First-principles data

trigonal KSrRhF6 (P312) | HISS | calculated electronic band gap 5.9 eV
cubic PtRhAl2 (Fm-3m) | DFT (r2SCAN) | calculated electronic band gap 0.0 eV
CsMg2Zn2As3 (Pmmm) | hybrid DFT (HSE06) | calculated electronic band gap 1.5 eV
orthorhombic Ru2PdAl2 (Fmm2) | DFT (r2SCAN) | calculated electronic band gap 0.0 eV
tetragonal hafnium silicate (P4/nbm) | HISS+SOC | calculated electronic band gap 6.7 eV [experiment: HfSiO4 (amorphous): band gap = 6.0 eV]
tetragonal ScTiP (P4/nmm) | DFT (PBEsol) | calculated electronic band gap 0.0 eV
orthorhombic ZrVN2 (Pmma) | hybrid DFT (HSE06) | calculated electronic band gap 0.0 eV
monoclinic CaMg5Se6 (Cm) | r2SCAN+rVV10 | calculated electronic band gap 3.2 eV
monoclinic InHgBi2P2 (Pm) | hybrid DFT (HSE06) | calculated electronic band gap 0.0 eV
Li2GeSSe2 (Cmc21) | HLE16 | calculated electronic band gap 2.2 eV
Y2CS (R3m), -2.25% biaxial strain in the (11-20) plane | hybrid DFT (HSE06) | calculated electronic band gap 1.0 eV
orthorhombic WZr2TiN4 (Pmm2) | GAM | calculated electronic band gap 0.0 eV